Simulation summary

Compound  Symmetry  Case  Theory  Remark  Result
bare Mo(110) surface  -  reaction MoCl5 → MoCl4* + Cl* at a full inhibitor layer of ethanethiol (bound by EtSH → C2H5S* + ½ H2; 5.9 per nm²), less one molecule per cell,, surface cell area 1.54 nm²  optB88-vdW//r2SCAN+rVV10  not checked against measurements; the inhibitors move aside, over an unknown barrier  reaction energy from the separated reactants to the adsorbed products -3.45 eV
In-Ga-Zn oxide (amorphous, 3:1:1 metal atomic ratio)  -  H atom (neighbours Zn at 1.82 Å (which has 3 O), Zn at 1.98 Å (4 O); nearest O at 2.49 and 2.70 Å) with the most spin in its sphere at an O vacancy holding two H (charge +1; as two H on metals; the missing O was bonded to 1 In and 3 Zn; nearest metals Zn at 2.0 Å, Zn at 2.1 Å, In at 2.2 Å, Zn at 2.8 Å and Zn at 3.3 Å)  LAK on r2SCAN geometries  a learned potential made the glass; the structure isn't a minimum in HSE06; this form is never the stable one in HSE06  ¹H a$_{iso}$ 553 MHz; ¹H hyperfine interaction along the principal axis of weakest coupling 551 MHz; ¹H HFCC (intermediate-magnitude principal component) 552 MHz; largest-magnitude eigenvalue of the ¹H hyperfine matrix 555 MHz
monoclinic HfO2  P21/c  Ag on Hf's site, net spin 1 μB at charge 0 and 0 μB at charge -1  HISS  one charge is never the lowest (negative U); the host also self-traps holes; such barriers missed their lab check, and real ones can be far lower  Marcus-theory energy barrier to hole capture, initial charge -1 0.00 eV
gaseous GeHMe2Cl  -  name: chlorodimethylgermane  ωB97M-V without VV10//ωB97X-D3(BJ)  not checked against measurements  electronic contribution to the mean static polarizability 10.6 Å³
Si dangling bond (backed by three Si) near the interface of HfO2/nitrided SiO2 on Si(001)  -  0.5 Å into the Si from interface 4, the lower (001) face of Si against SiO2, Fermi level at the VBM of Si, against H2 molecules  HSE06  one site in one model; not checked against measurements  formation energy starting from the H-saturated site, charge state q = +1 1.03 eV; formation energy starting from the H-saturated site, charge state q = 0 1.04 eV; formation energy starting from the H-saturated site, charge state q = -1 1.96 eV
InF$_3$ bulk phase  R-3c  etch reaction InF3(s) + Hacac(g) → InF2(acac)(g) + HF(g)  rev-vdW-DF2//r2SCAN+rVV10  only r2SCAN+rVV10 has a lab check's verdict  overall reaction energy, normalised to the number of atoms removed 2.15 eV
NH* → H* + N* on Si-terminated Mo$_3$Si(110)  -  -  rev-vdW-DF2  this method missed its lab check  intrinsic activation energy of the surface step, from the adsorbed reactant 1.43 eV
ceria (ceric oxide)  -  In$_\text{Ce}$ defect, chemical potentials referenced to the elemental phases  r2SCAN with HSE06 band edges  not checked against measurements  defect formation energy with E$_F$ halfway between the VBM and CBM 7.76 eV; favoured charge state with the Fermi energy at the middle of the band gap -1 e
pair of neutral Y and Lu atoms in vacuum  -  lowest-energy electronic solution found  scalar-relativistic r2SCAN  -  energy of the HOMO with the atoms 2.4 Å apart -3.16 eV; energy of the HOMO with the atoms 2.6 Å apart -3.28 eV
hexagonal Ti (titanium)  P6$_3$/mmc  1/3[1$\bar{1}$00](0001) slip, 2% in-plane biaxial compression  RPBE on r2SCAN geometries  not checked against measurements  unstable stacking fault energy γ$_{usf}$ with relaxation only normal to the slip plane 379 mJ/m²; GSFE at full slip (normal relaxation only) 285 mJ/m²
otherwise H-covered GaN(0001)  -  reaction CH3* → CH3(g) (desorption of a radical) at a surface Ga atom, H on three top atoms in four, a neighbouring Ga bears H, 1.05 nm² cell  r2SCAN+rVV10  -  length of the Ga-C bond before it breaks 1.96 Å
pair of neutral Tc and Au atoms in vacuum  -  b = 0 trajectory on the lowest electronic state found, as a function of relative translational energy  scalar-relativistic Hartree-Fock  not checked against measurements  turning-point distance for a collision energy of 1000 eV 0.737 Å; turning-point distance for a collision energy of 3000 eV 0.539 Å